DFT results

| crystal | symmetry | case | functional | remark | result |
|---|---|---|---|---|---|
| amorphous In-Ga-Zn oxide (In:Ga:Zn = 5:1:3) | - | O atom (bonded to 2 In and 1 Ga; 3.87 Å from the defect) at interstitial H (charge -1; as a hydroxyl; nearest metals Ga at 2.4 Å, Ga at 2.5 Å, In at 2.6 Å, Zn at 3.0 Å and In at 3.1 Å) | r2SCAN meta-GGA | not checked against measurements; a learned potential made the glass; it may ionize in a larger cell; metals trap two of the electrons, and in HSE06 such forms are almost never as stable as charge +1; includes a lasting rearrangement of the glass; without the cell's charged background, about 0.2 eV higher per unit of positive charge; with the core hole its sign may differ | O 1s BE shift (initial state only) vs. mean O BE of the defect-free film -0.17 eV; O 1s binding energy shift without final-state effects, relative to the same atom in the absence of the defect 0.18 eV |
| gaseous WH3 | - | name: tungsten trihydride | ωB97M-V//ωB97X-D3(BJ) | - | W 5d AO contribution to the excess-electron MO (optimized anion) 70 %; H 1s AO contribution to the excess-electron MO (optimized anion) 20 %; share of the attached electron's orbital in the relaxed anion not accounted for by the isolated atoms' occupied shells 6 %; RMS orbital radius of the additional electron in the relaxed negative ion 1.7 Å |
| monoclinic InGaZnO4 (IGZO) | P2/m | Rh_Ga, with its cations ordered, net spin 1 μB at charge +1 and 2 μB at charge 0 | HSE06 + one-dimensional multiphonon theory | from an extrapolated curve; such values missed their lab check badly, and real capture can be far faster | direct nonradiative multiphonon hole capture cross section at T = 300 K, initial charge state 0 3.8e-17 cm²; direct nonradiative multiphonon hole capture cross section at T = 150 K, initial charge state 0 4.2e-17 cm²; direct nonradiative multiphonon hole capture cross section at T = 450 K, initial charge state 0 3.7e-17 cm²; hole trapping coefficient at 300 K via direct multiphonon emission, trap charge state 0 prior to capture 3.1e-10 cm³/s; Ea(σp) near 300 K, q = 0 before capture 0.00 eV |
| BBB adsorbed on Al/Ni-terminated NiAl(110) | - | - | rev-vdW-DF2 | - | nearest-neighbour B_ads–Ni_surf distance 1.93 Å; nearest-neighbour B_ads–Al_surf distance 2.33 Å; boron–boron bond length in the adsorbate 1.59 Å |
| free-standing (101) slab of tetragonal (P42/nmc) HfO2 with 3 cation layers | - | indexed on a 3.6 × 3.6 × 5.2 Å cell, with 4 × (O replaced by 2 F) on each face per 45 Å² cell | r²SCAN+rVV10 | not checked against measurements; it may have no barrier to the lower form; only metastable; the k-mesh can miss a band edge | mean electron affinity χ of the two faces, referenced to the bulk conduction band minimum 5.38 eV |
| amorphous In-Ga-Zn-O (In:Ga:Zn = 1:1:2) | - | O atom (bonded to 2 Ga and 1 Zn; 3.24 Å from the defect) at an O vacancy (charge +2; the missing O was bonded to 2 Ga and 1 Zn; nearest metals Zn at 1.9 Å, Ga at 2.2 Å, Zn at 2.5 Å, Zn at 2.6 Å and Ga at 2.9 Å) | r2SCAN meta-GGA | such values missed their lab check; a learned potential made the glass; includes a lasting rearrangement of the glass | ¹⁷O quadrupole coupling C_Q (eQV_zz/h) -3.05 MHz; EFG asymmetry parameter η 0.24 |
| hafnon (hafnium silicate) | - | Mg_i | r2SCAN meta-GGA | this charge state isn't settled | closest magnesium–oxygen distance, charge state -2 1.97 Å |
| RP-structured Ba2SnO4 | - | stress-free, space group I4/mmm, the ideal Ruddlesden-Popper cell's axes a ≤ b, single domain at 0 K and fixed strain | DFT-LDA | not checked against measurements | large-signal permittivity along b over ±1 MV/cm 21.0; b-axis polarisation at 1 MV/cm relative to zero field 1.77 μC/cm²; dielectric energy density at an applied field of 1 MV/cm in the b direction 0.88 J/cm³ |
| rutile TiO2 | - | (101) film strained 50% of the way to the lattice of WO2, space group P1 | DD-PBE0 on r²SCAN+rVV10 geometries | not checked against measurements; its symmetry isn't settled | theoretical energy band gap 3.2 eV |
| gaseous Co(iPr-amd) | - | name: (N,N'-diisopropylacetamidinato)cobalt | B2GP-PLYP-D3(BJ)//ωB97X-D3(BJ) | not checked against measurements; spin-contaminated; an electronic state is unsure | vertical ionisation energy (VIE) 5.67 eV; adiabatic ionization energy 5.45 eV; EA (vertical) 0.42 eV |
| monoclinic Hf0.5Zr0.5O2, space group P21/c, doped with yttrium (6.25% of cation sites) and containing 1.56% compensating oxygen vacancies | - | clamped to the polar phase's (001) plane at +1% biaxial strain, in its own lowest orientation, one quasi-random Hf15Zr15Y2O63 cell | HSE06 on r²SCAN+rVV10 geometries | not checked against measurements | energy difference from the polar Pca2_1 film, E − E_film(Pca2_1) -49.5 meV per formula unit |
| amorphous In-Ga-Zn oxide (In:Ga:Zn = 1:3:2) | - | H atom (neighbours Ga at 1.60 Å (which has 3 O), Zn at 2.04 Å (5 O), Zn at 2.11 Å (4 O); nearest O at 2.48 and 2.58 Å; H at 2.25 Å) at an O vacancy holding two H (charge 0; as two H on metals; the missing O was bonded to 1 Ga and 3 Zn; nearest metals Ga at 1.8 Å, Zn at 2.0 Å, Zn at 2.2 Å, Zn at 2.2 Å and Ga at 3.0 Å) | HSE06 on r²SCAN geometries | such values missed their lab check, which had only other elements; a learned potential made the glass | C_Q (e²qQ/h) of ²H 0.062 MHz; EFG asymmetry parameter η 0.48 |
| the reaction cyclo[C(CH(CH2)2)CCHC(CH3)(O)CCH]* + O* → cyclo[C(CH(CH)(CH2))CCHC(CH3)(O)CCH]* + OH* on Ru(10-15) | - | - | r²SCAN+rVV10//rev-vdW-DF2 | not checked against measurements | reaction energy at infinite separation of the adsorbed species 0.00 eV |
| gaseous OsOF4⁻ | - | doublet, anion of: tetrafluorooxoosmium | ωB97X-D3(BJ) | - | minimum Hirshfeld spin population on any F atom 0.00; max. Hirshfeld spin on any one F atom 0.04 |
| polar o-ZrO2 with 9.38% of the cations replaced by Cd and 4.69% of the O sites left vacant as compensation | - | stress-free, one quasi-random Zr29Cd3O61 cell | HSE06 hybrid DFT | not checked against measurements; the polar phase is strongly distorted | a 5.245 Å; cell parameter b 5.082 Å; c lattice parameter 5.136 Å |
| amorphous Al2O3 with 7.2×10¹⁴ OH/cm² | - | reaction [C5H7O2]* + AlMe2(OiPr) → Me* + [C5H7O2]AlMe(OiPr)* (AlMe2(OiPr) = isopropoxodimethylaluminium) at a full inhibitor layer of acetylacetone (enol) (bound by Hacac + OH* → C5H7O2* + H2O; 3.6 per nm²), less one molecule per cell,, 1.11 nm² cell | ωB97M-V//r²SCAN+rVV10 | not checked against measurements; one patch of a glass that a learned potential made; the slab has a lower form | energy change of reaction from isolated reactants to adsorbed products -0.97 eV |
| amorphous In-Ga-Zn oxide (In:Ga:Zn = 1:2:1) | - | Zn atom (bonded to 4 O; 3.49 Å from the defect) at an O vacancy holding two H (charge 0; as two H on metals; the missing O was bonded to 1 In, 2 Ga and 1 Zn; nearest metals Ga at 1.8 Å, Ga at 2.1 Å, In at 2.1 Å, Zn at 2.6 Å and Zn at 3.6 Å) | r2SCAN meta-GGA | such values missed their lab check; a learned potential made the glass | nuclear quadrupole coupling constant C_Q of ⁶⁷Zn -21.8 MHz; EFG asymmetry parameter η 0.61 |
| reaction MoCp2Cl2* + Si* → MoCp2Cl* + SiCl* on Mo(110) | - | - | rev-vdW-DF2 | the barrier may be too low, as DFT didn't follow the whole path; the barrier may be far too high, as the path may not begin at the reactant's lowest pose | r(Mo···Cl) of the scissile bond in the transition structure 3.57 Å; forming Cl-Si bond distance at the TS 2.15 Å; magnitude of the imaginary vibrational wavenumber at the saddle point, slab kept rigid 36 cm⁻¹; Bader charge on the adsorbate in the transition state (net) -1.37 e; change in forward activation energy on including zero-point energy 0.04 eV |
| hexagonal lanthanum oxide | P-3m1 | C_O–V_O pair, in the lowest form on its migration path | r2SCAN meta-GGA | a rival form or path lies close; not checked against measurements | P_min (q = 0), lowest principal value of the elastic dipole tensor Pij (P > 0 for expansion) 3.2 eV; intermediate eigenvalue of the elastic dipole tensor in charge state 0 (positive for lattice expansion) 7.1 eV; largest eigenvalue of the defect force-dipole tensor at charge 0 (positive when the defect expands the lattice) 8.1 eV |
| α-cristobalite SiO2(101) slab with single (Q3) silanols at a coverage of 4.9 nm⁻² | - | C atom (in C4H11N2, which has no bond to the surface; bonded to 2 N and C) of reacted N,N'-dimethylacetamidine (turned into C4H11N2 (with H from the slab, with no bond to the surface)), coverage 0.61 per nm² | r²SCAN on r²SCAN+rVV10 geometries | other products may be lower; less sure, as electrons probably drifted into a level that the hole pulls down | Bader charge on C in the core-hole state, including the charge of the hole -0.14 e; increase in the adsorbate's Bader electron population with the core hole (an overestimate of the charge transfer) 0.13 |
| clean CoSi2(111) with the surface stacking sequence Si/Co/Si | - | surface Co atom (bonded to 7 Si, and to C of the adsorbate; 1.2 Å below the adsorbate-free surface's top heavy atom) beside intact adsorbed W(CO)6, coverage 0.91 per nm² | r²SCAN ΔSCF on r²SCAN+rVV10 geometries | its lab check passed, but had no case like this; partly dissociated, with a bond stretched by over 18%; its calibration, in a metal, may not carry over; at best metastable, as a reacted form is lower | Co 2p3/2 core-level binding energy relative to EF (calibrated against one experimental peak) 778.58 eV |
| the reactant complex of the gas-phase reaction MoO2Br2 + Si(OH)(CH3)(OSiH3)2 → MoO2(OSi(CH3)(OSiH3)2)Br + HBr | - | singlet; second reactant: a molecular model of a silanol beside a methyl; surface modeled: a low-k organosilicate | ωB97X-D3(BJ) | - | Mo-Br bond length (bond that breaks during the reaction) 2.44 Å; bond order (Mayer) of the Mo–Br bond broken on going from reactants to products 0.95; H-O bond length (bond that breaks during the reaction) 0.97 Å; bond order (Mayer) of the H–O bond broken on going from reactants to products 0.90; d(Mo–O) for the bond formed by the reaction 2.41 Å; molybdenum-oxygen bond order from Mayer analysis for the bond that the reaction forms 0.22 |
| isolated neutral C–Ne atom pair | - | lowest electronic state found, relative to the separate atoms | scalar-relativistic PBE0 | not checked against measurements | pair potential V(r) at r = 0.7 Å 53.46 eV; pair potential V(r) at r = 0.8 Å 30.61 eV; pair potential V(r) at r = 0.9 Å 18.13 eV; pair potential V(r) at r = 1 Å 11.18 eV; pair potential V(r) at r = 1.1 Å 7.197 eV; pair potential V(r) at r = 1.2 Å 4.807 eV |
| gaseous SiHFBrI⁺ | - | doublet, cation of: bromofluoroiodosilane | ωB97X-D3(BJ) | - | Br–Si–I angle 84 deg; F–Si–H angle 114 deg; F–Si–I angle 110 deg; H–Si–I angle 114 deg |
| single Ru atom on freestanding GaSe monolayer with one Se vacancy in the top Se layer | - | where it lands from above, in a periodic sheet of 63 atoms | HSE06+rVV10 on r²SCAN+rVV10 geometries | - | E_HOMO − E_vac (atom side) -6.03 eV; bottom empty electronic level, measured from the vacuum level on the side where the atom sits -3.94 eV |
| CHCHCHCHCHCC(ads) on Cu(111) | - | - | rev-vdW-DF2 | - | net adsorbate charge (Bader partitioning of the electron density) -0.98 e; work function change upon adsorption at one adsorbate per 0.9 nm² -0.74 eV; highest unscaled harmonic adsorbate frequency ω_max 3059 cm⁻¹ |
| [Bi(C6H5N3)(H2O)8]³⁺ dissolved in water | - | tricapped trigonal prismatic, singlet, ligand bound by 1 ring N, protonated at ring N; ligand, in any protonation state: benzotriazole | ωB97M-V/SMD//B3LYP-D4 with no outer waters | - | net atomic charge of bismuth from intrinsic atomic orbitals 1.80 e; intrinsic atomic orbital charge on the benzotriazole ligand 0.23 e; mean IAO fragment charge per aquo ligand 0.12 e; intrinsic atomic orbital (IAO) charge of the most positive hydrogen 0.432 e |
| reaction CoBr(CO)2(g) + e⁻ → CoBr(CO)⁻(g) + CO(g) | - | - | CCSD(T)//ωB97X-D3(BJ) | not checked against measurements | reaction threshold energy from thermochemistry at 0 K -1.05 eV |
| wurtzite AlN with Zr on 6.25% of the cation sites and compensating vacancies on 2.08% of the cation sites | - | (0001) film at +1% biaxial strain, one quasi-random Al44Zr3N48 cell, single domain | GGA-PBEsol | not checked against measurements | piezoelectric constant e33 2.38 C m⁻²; piezoelectric constant e31 -0.60 C m⁻²; piezoelectric constant e15 -0.24 C m⁻²; e31,f -1.58 C m⁻² |
| the gas-phase dissociative ionization e⁻ + GeF(NH2)2 → Ge(NH2)2 + F⁺ + 2 e⁻ | - | - | CCSD(T)//ωB97X-D3(BJ) | not checked against measurements | reaction threshold energy from thermochemistry at 0 K 20.59 eV |
| monoclinic zirconia | P21/c | C_O–H_i pair, charge 0, spin 1/2, on the O site with 3 Zr at a mean 2.09 Å, about C1 symmetry, nucleus: O with 4 Zr at 2.17 to 2.31 Å, 2.91 Å from the atom with the most spin | r²SCAN on HSE06 geometries | this charge is never the stable one; the sign means little, as η is near 1 | electric quadrupole interaction constant eQV_zz/h of O-17 -0.81 MHz |
| reaction Ni(tmeda)Cl2(g) + Si3H8(g) → NiSi2(s) + tmeda(g) + SiCl2(g) + 4 H2(g) | - | tmeda: tetramethylethylenediamine | ωB97M-V with measured sublimation enthalpies and rev-vdW-DF2's formation energy of the solid | this method missed its lab check | reaction enthalpy at 298 K -0.66 eV |